## tetragonal Al2SiS (I-42d)
a fit to the RPA's screening (on r2SCAN's bands) results
inverse range of the screening: 1.18 Å⁻¹

## monoclinic ZnSnSbP (Cc)
a fit to the RPA's screening (on r2SCAN's bands) results
inverse range of the screening: 1.17 Å⁻¹

## rhombohedral Sr2BN2Br (R-3m)
a fit to the RPA's screening (on r2SCAN's bands) results
inverse range of the screening: 1.26 Å⁻¹

## orthorhombic GaAl2N3 (Cmc21)
a fit to the RPA's screening (on r2SCAN's bands) results
inverse range of the screening: 1.40 Å⁻¹

## rhombohedral LiTaO2 (R3m)
a fit to the RPA's screening (on r2SCAN's bands) results
inverse range of the screening: 1.42 Å⁻¹

## tetragonal Cd2GeSiP4 (I-4)
a fit to the RPA's screening (on r2SCAN's bands) results
inverse range of the screening: 1.23 Å⁻¹